Simulation summary

[RPBE on rescaled rev-vdW-DF2 geometries] boron interstitial in the subsurface region of Ir(100), 1.7 B atoms/nm², most stable site 2.15 to 4.3 Å deep (remark: the same calculation in rev-vdW-DF2 missed its lab check on pure metals; the real surface reconstructs, unlike this one): absorption energy (B taken from gaseous BH3 minus 3/2 H2, negative if exothermic) = -0.28 eV, energy relative to B on the surface = 1.94 eV
[HISS] Si vacancy close to the SiO₂/strained Si₀.₇₅Ge₀.₂₅(110) interface (in-plane lattice constant of Si), 8.7 Å into the Si0.75Ge0.25 from interface 1, at a site bonded to 3 Ge + 1 Si (remark: one site in one model; the same calculation in HSE06 missed its lab check): effective correlation energy U (charge -1) = 0.40 eV, effective correlation energy U (charge -2) = 0.25 eV
[PW6B95-D3(BJ)//ωB97X-D3(BJ) (ωB97X-V for some structures)] gas-phase formation of WH₃(O)Cl and HCl from WH₂(O)Cl₂ and H₂ by protonolysis (remark: the same calculation in ωB97M-V missed its lab check on activation energies): activation enthalpy at 298 K (from separated reactants, singlet path) = 111.0 kJ/mol
[HSE06 ΔSCF on r²SCAN+rVV10 geometries] NH₂/NH-terminated β-Si₃N₄(101̄0) with 4.5 NH₂ nm⁻² and 4.5 NH nm⁻², O atom (in C5H7O2, which has no bond to the surface; bonded to C; accepting 3 H bonds from N; one of 2 alike) of reacted acetylacetone (enol) (split into C5H7O2 (with no bond to the surface) and H (on N)), coverage 0.76 per nm² (remark: its lab check passed, but had no case like this; other products may be lower): core-level O 1s binding energy (from the vacuum level of the adsorbate-free surface, calibrated to one measured line) = 534.78 eV
[optB88-vdW//rev-vdW-DF2] reaction SiH3CH3* → CH3* + SiH3* on Si-terminated MnP-type RhSi(011) (axes b < a < c) precovered with 20.2 Rh per nm², 1.58 nm² cell (remark: the same calculation in rev-vdW-DF2 missed its lab check on clean surfaces' barriers; it may split as it lands; the path may rise further; only an estimate, as no saddle converged; further bonds break past the saddle): activation barrier from the adsorbed reactant = 0.03 eV
[r²SCAN+rVV10] pristine AlAs(110), reaction GaCl3(g) → GaCl2* + Cl* (dissociative adsorption; GaCl2 goes to the As atom and Cl to the Al atom) at two bonded surface atoms (bare Al and bare As), 1.36 nm² cell (remark: its k-points omit Γ, so the gap may be too wide): highest occupied level of the slab (before the step, relative to vacuum) = -5.81 eV, lowest unoccupied level of the slab (before the step, relative to vacuum) = -3.96 eV
[r²SCAN molecular dynamics] fluorinated monoclinic HfO₂(1̄11) at a coverage of 18.3 F nm⁻², one impact of a neutral 25 eV Ar atom, incident at 55° from the normal, on a line that passes 1.61 Å from F 1.2 Å above the top and 1.79 Å from F 0.3 Å above the top, slab at 0 K (remark: one trajectory, not a mean): greatest recoil energy of any of the slab's F atoms = 9.17 eV
[PBE0-D3(BJ)//ωB97X-D3(BJ)] Ir(C₂H₄)(acac) + HI → IrH(C₂H₄)(acac)I (gas phase, oxidative addition), acac: acetylacetonate (remark: the same calculation in ωB97M-V missed its lab check on transition metals' reaction enthalpies): reaction enthalpy at 298 K = -231.5 kJ/mol
[r²SCAN+rVV10] lone Co adatom on two epitaxial W monolayers strained to the in-plane lattice of the underlying Ta(110) (remark: the added element's arrangement is assumed): distance to the nearest W atom (at its lowest site) = 2.40 Å, height above the clean surface's outermost atom (at its lowest site) = 1.69 Å, Bader charge (at its lowest site) = -0.27 e, magnitude of its Hirshfeld spin moment (at its lowest site) = 1.94 μB
[r²SCAN+rVV10] adsorbate-free Ru(0001), band of the antisymmetric deformation of CH3 bonded to C (mixed with the bend of CH bonded to two C and Ru; the highest in wavenumber of 3 such; 7 modes per cell) at the reacting site after the step Cu(acac)2 → Cu(acac)* + acac*, 1.0 nm² cell (remark: not checked against measurements; the product may have lower forms): infrared intensity (per cell, field normal to the surface) = 27 km/mol
[r²SCAN-D4/SMD//B3LYP-D4 with no outer waters] the aqueous conversion of [Mo(C2H4NO2)(OH)3(H2O)] (distorted octahedral, triplet, ligand bound by 1 amine N and 1 carboxyl O) to [MoO(C2H4NO2)(OH)(H2O)] (trigonal bipyramidal, singlet, ligand bound by 1 amine N and 1 carboxyl O), balanced by liquid water; ligand, in any protonation state: glycinate (remark: not checked against measurements): standard Gibbs energy change at 25 °C = 34.3 kJ/mol
[r²SCAN molecular dynamics] pristine AlN(101̄0), recoil ejection of Al from the surface, kick 50° from the outward normal at a random open azimuth to the Al atom, which has 3 Al-N bonds to the surface and lies 0.21 Å below the highest atom, 0.93 nm² cell at 0 K, one trajectory after a recoil of 22.91 eV: rise of the Al (at 6.52 fs) = 0.53 Å, rise of the Al (at 12.84 fs) = 1.01 Å, rise of the Al (at 19.57 fs) = 1.50 Å, rise of the Al (at 27.65 fs) = 2.03 Å, rise of the Al (at 36.16 fs) = 2.52 Å, rise of the Al (at 46.05 fs) = 3.01 Å
[ωB97M-V//r²SCAN+rVV10] 5-coordinate surface site on α-AlF₃(011̄2), ligand transfer F* + Si(CH3)3(NMe2) → NMe2* + SiF(CH3)3, which hands NMe2 to a top Al atom (originally bonded to 5 F), 1.92 nm² cell (remark: r2SCAN+rVV10 missed its lab check on barriers): activation barrier (from the adsorbed state) = 1.50 eV, transition-state energy (relative to the separated reactants) = -0.07 eV, reverse barrier (from the adsorbed products) = 0.58 eV
[r²SCAN] one H atom captured in an O vacancy in a-InGaMgO_x (In:Ga:Mg = 1:1:1), charge 0, with H bonded to In at 1.88 Å, In at 2.14 Å, In at 2.24 Å, and 2.76 Å from the nearest O (remark: a learned potential made the glass): Bader charge of H = -0.44 e
[rev-vdW-DF2] Si₂Cl₆* → SiCl₂SiCl₃* + Cl* on C54-TiSi₂(111), Si-terminated, 8.8 Cl nm⁻² precoverage, 1.36 nm² cell (remark: the layer has a lower arrangement that the search missed; the surface itself rearranges; counts from the reactant's rearranged layer; the search may have missed a lower arrangement of the layer; may include a further rebuilding of the surface): Si-Cl distance in the transition state (breaking bond) = 2.58 Å, magnitude of the transition state's imaginary frequency (rigid slab) = 139 cm-1, net Bader charge on the adsorbate in the transition state = -0.38 e, zero-point correction to the forward barrier = -0.03 eV
[ωB97X-D3(BJ)] gas-phase protolysis Mo(CH2CHCH2)Cp(CO)2 + HBr → MoCpBr(CO)2 + CH3CHCH2: activation entropy at 298 K and 1 bar (from separated reactants, singlet path) = -146.6 J/(mol K), zero-point contribution to the activation enthalpy (from separated reactants, singlet path) = 0.6 kJ/mol
[harmonic transition-state theory on RPBE//rev-vdW-DF2] the reaction RhCp(CO)2* + H* → Rh(CO)2* + CpH* on Rh(111) (remark: a ligand is bound by another atom than usual; the path may rise further; only an estimate, as no saddle converged): log10 of the backward rate constant in s⁻¹ (300 °C, per site at unit coverages) = 10.8
[GGA-PBEsol] individual Nb atom on the (100) surface of Cu (remark: the same calculation in r2SCAN+rVV10 missed its lab check on barriers): hopping diffusion barrier in the easiest direction = 0.653 eV, barrier for exchange with a surface atom = 0.604 eV
[r²SCAN+rVV10//rev-vdW-DF2] atomic H adsorbed on Al-terminated RuAl(100) precovered with 1.9 chd per nm², 1.61 nm² cell, chd: 1,3-cyclohexadiene (remark: the same calculation in rev-vdW-DF2 missed its lab check on clean surfaces; the program warned about an electronic state; the clean surface's cell may differ in width): change in adsorption energy from the clean surface (positive if weaker) = -0.29 eV
[r²SCAN on HSE06 geometries] 4H-SiC (P63mc), Ti on Si's site next to interstitial N, 4H polytype, charge +2, spin 1/2, on the quasi-cubic site of Si, about Cs symmetry, nucleus: Ti with 5 C at 1.96 to 2.79 Å, 1 N at 2.15 Å and 2 Si at 2.64 Å, part of the defect, 2.15 Å from the atom with the most spin (remark: not checked against measurements): quadrupole coupling eQVzz/h of ⁴⁷Ti = 56.2 MHz
[RPBE//r²SCAN+rVV10] N-covered Nb(110) at a coverage of 1.1 N atoms/nm², starting from the clean surface, reaction N(g) → N(surface), 0.92 nm² cell (remark: r2SCAN+rVV10 missed its lab check): mean reaction energy (from zero up to this coverage) = -7.39 eV
[r²SCAN+rVV10] NiCl₂ (101̄4) with one NiCl₂ unit added, reaction Ni* + 2 Cl* + 2 PEt3(g) → NiCl2(PEt3)2(g) at the added Ni atom (originally bonded to 4 Cl), 1.44 nm² cell (remark: not checked against measurements; another spin state is close in energy): overall reaction energy per atom removed = -2.06 eV
[HISS] amorphous indium zinc oxide (In:Zn = 1:1 in atomic ratio) with interstitial oxygen, at a site where it rests at charge 0 as a peroxide ion, with O bonded to Zn at 1.96 Å, Zn at 2.09 Å, and O bonded to Zn at 2.06 Å, In at 2.13 Å (remark: a learned potential made the glass; not checked against measurements, and a related check on crystals missed; a single hole may be bound too weakly; one site in one model): effective correlation energy U = -1.60 eV
[HISS] fluorite calcium fluoride, native fluorine interstitial (Fᵢ), net spin 0 μB at charge +1 and 1 μB at charge 0 (remark: the spin is unsure; may be a broken-symmetry spin state; one vibration describes it poorly; the carrier changes its orbital on the way; such barriers missed their lab check, and real ones can be far lower): classical capture barrier from the configuration-coordinate curves (hole capture at charge 0) = 0.40 eV, Marcus capture barrier (hole capture at charge 0) = 0.18 eV
[PBE0-D3(BJ)/SMD//B3LYP-D4] aqueous-phase oxidation of SiH₂(GeH₃)-GeH₃ (a cluster representing SiGe) at the Si-Ge bond by the HO₂⁻ ion, 6 further explicit waters, etchant at 1 mol/L, multistep oxidation (remark: this method missed its lab check; ωB97M-V's barriers for Ge and SiGe are far above those from measured etch rates): Gibbs energy barrier at 25 °C (largest rise from the reactants or any minimum reached first) = 52.7 kJ/mol, log10 of the Eyring rate per bond in s⁻¹ (25 °C, 1 mol/L of etchant) = 3.6
[r²SCAN] amorphous GaZnO_x (Ga/Zn = 5/1), O atom (bonded to 2 Ga and 1 Zn; 3.01 Å from the defect) at an O vacancy with one H 2.4 Å away (charge -1; as H on metal; the missing O was bonded to 3 Ga; the metals nearest to the vacant site are Ga at 1.5 Å, Ga at 1.7 Å, Ga at 2.1 Å, Ga at 3.1 Å and Zn at 3.4 Å) (remark: such values missed their lab check; a learned potential made the glass; metals trap two of the electrons; the sign means little, as η is near 1): quadrupole coupling C_Q of ¹⁷O = 5.08 MHz, field-gradient asymmetry η = 0.90
[r²SCAN] amorphous InGaO_x (In/Ga = 1/2), O atom (bonded to 1 In and 2 Ga; 3.10 Å from the defect) (the higher in shift of 2 such) at an O vacancy (charge 0; the missing O was bonded to 2 In and 1 Ga; nearest metals Ga at 1.4 Å, In at 2.1 Å, In at 2.5 Å, Ga at 2.9 Å and Ga at 3.3 Å) (remark: not checked against measurements; a learned potential made the glass; with the core hole its sign may differ): initial-state O 1s binding-energy shift (relative to its element's mean in the defect-free film) = -0.02 eV, initial-state O 1s binding-energy shift (relative to the same atom without the defect) = 0.16 eV
[r²SCAN with half a core hole] amorphous Ga-Zn oxide (Ga:Zn = 1:1), O atom (neighbours Ga at 1.81 Å (which has 4 O), Zn at 1.87 Å (3 O), Zn at 1.93 Å (4 O); 3.08 Å from the defect) at an O vacancy (charge +2; the missing O was bonded to 3 Ga; nearest metals Ga at 1.8 Å, Ga at 2.2 Å, Ga at 2.5 Å, Zn at 2.9 Å and Zn at 3.8 Å), 1 eV broadening, energy scale calibrated to ZnO's measured peak (remark: such values missed their lab check; a learned potential made the glass; includes a lasting rearrangement of the glass): onset of the O K-edge absorption (where the cross-section reaches 0.25 Mb) = 532.40 eV, centroid of the O K-edge absorption (over 528 to 548 eV) = 539.18 eV, peak energy of the O K-edge absorption (1st of 4 peaks) = 535.8 eV, peak energy of the O K-edge absorption (2nd of 4 peaks) = 539.4 eV, peak energy of the O K-edge absorption (3rd of 4 peaks) = 542.7 eV, peak energy of the O K-edge absorption (4th of 4 peaks) = 547.0 eV
[r²SCAN] amorphous InZnO_x (In/Zn = 1/3), O atom (bonded to 2 In and 2 Zn; 3.71 Å from the defect) at an O vacancy (charge +2; the missing O was bonded to 1 In and 3 Zn; nearest metals Zn at 2.3 Å, Zn at 2.3 Å, Zn at 2.5 Å, In at 2.5 Å and Zn at 3.1 Å) (remark: not checked against measurements; a learned potential made the glass; includes a lasting rearrangement of the glass; without the cell's charged background, about 0.2 eV higher per unit of positive charge; with the core hole its sign may differ): initial-state O 1s binding-energy shift (relative to its element's mean in the defect-free film) = -0.37 eV, initial-state O 1s binding-energy shift (relative to the same atom without the defect) = -0.05 eV
[r²SCAN] amorphous In-Zn oxide (In:Zn = 2:1), In atom (with a share of the trapped electrons; neighbours O at 2.11, 2.12, 2.18 and 2.28 Å; nearest metal Zn at 3.07 Å; 2.79 Å from the defect) at interstitial H (charge -1; as a hydroxyl; nearest metals Zn at 2.4 Å, Zn at 2.7 Å, Zn at 2.7 Å, In at 2.8 Å and In at 2.9 Å) (remark: not checked against measurements; a learned potential made the glass; it may ionize in a larger cell; metals trap two of the electrons, and in HSE06 such forms are almost never as stable as charge +1; includes a lasting rearrangement of the glass; without the cell's charged background, about 0.2 eV higher per unit of positive charge; with the core hole its sign may differ): initial-state In 1s binding-energy shift (relative to its element's mean in the defect-free film) = 0.34 eV, initial-state In 1s binding-energy shift (relative to the same atom without the defect) = 0.57 eV
[r²SCAN+rVV10 on rescaled r²SCAN geometries] NbAl3 (I4/mmm), Cl trapped at a vacancy of Al, the lowest of the inequivalent Al sites, Cl next to 4 Nb and 8 Al (remark: not checked against measurements): binding energy of interstitial Cl to the vacancy (positive if they attract, without zero-point energy) = 4.66 eV, binding energy of interstitial Cl to the vacancy (positive if they attract, with zero-point energy from r2SCAN) = 4.69 eV
[r²SCAN molecular dynamics] H-terminated Si₀.₅Ge₀.₅(100)-(2×1) (one H per dimer atom) after addition of 4.9 HCl per nm², recoil ejection of SiHCl2 from the surface, kick along the outward normal to the group SiHCl2 as a whole, which has 1 Si-Ge bond to the surface and whose Si lies 2.42 Å below the highest atom, 1.22 nm² cell at 0 K (remark: not checked against measurements; may be off, as the trajectory didn't conserve energy well; the threshold for a recoil of one of its atoms alone could be quite different): threshold recoil energy = 2.84 eV, ratio of the threshold recoil energy to the frozen-atom removal energy = 1.16